Calculations on SnSi5 [P3m1] with GGA-PBE yield a lowest zone-centre optic mode frequency (negative when imaginary) of 67.37 cm⁻¹. With LDA, we obtain for CdPbAs2 [P-4m2] a mean Fermi velocity ⟨v<sub>F</sub>⟩ of 4.105 10⁵ m/s.